{"compound": "Ru(10-10) + 17.4 N/nm² (adsorbed on the bare surface)", "system": "0.92 nm² surface cell", "method": "r2SCAN+rVV10", "remark": "a rebuilt layer, which a real surface needn't reach; r2SCAN+rVV10's magnetism here may be an artefact", "avg. Bader partial charge, added N on 3 Ru [e]": -0.90, "mean bonded N-Ru interatomic distance, added N attached to 3 Ru [Å]": 1.914}
{"compound": "fluorinated bixbyite Y2O3(111), with 3.1 bridging F per nm², after adsorbing 3.1 HF per nm²", "system": "1.94 nm² cell", "method": "r2SCAN+rVV10", "remark": "a rebuilt layer, which a real surface needn't reach", "avg. Bader partial charge, added F on 3 Y [e]": -0.85, "mean bonded F-Y interatomic distance, added F attached to 3 Y [Å]": 2.435}
{"compound": "fluorinated rutile GeO2(110), with 5.6 terminal F and 5.6 bridging F per nm², after replacing 0.9 O per nm² by 2 F each", "system": "1.07 nm² cell", "method": "r2SCAN+rVV10", "remark": "a rebuilt layer, which a real surface needn't reach; sensitive to the slab's thickness", "avg. Bader partial charge, added F on 2 Ge [e]": -0.73, "mean bonded F-Ge interatomic distance, added F attached to 2 Ge [Å]": 1.902}